Simulation summary

(310) twin interface in monoclinic HfO₂ | GGA-PBEsol (remark: not checked against measurements; a lower structure may exist) | work of separation 2.57 J/m²